Calculated properties

B2In2TiV3 in P3m1 was studied in SevenNet-0 (machine-learned potential), where its shear modulus (Hill average) equals 45.26 GPa, its Young's modulus (Hill average) equals 120.2 GPa, its elastic constant C11 equals 169.8 GPa, its elastic constant C12 equals 83.19 GPa, its elastic constant C13 equals 88.63 GPa and its elastic constant C33 equals 191.1 GPa.